First-principles data

Compound & Symmetry & System & Method & Result \\
\hline
ilmenite-type zinc metastannate & - & - & MACE-MPA-0 (machine-learned potential) & ΔH$_{f}$ -1.67 eV/atom \\
Ge2SiC & P-4m2 & Sb substituting for Si, 1 in 8 & PBEsol & electronic density of states near the Fermi level (within about 0.4 eV) 0.137 states/eV per atom \\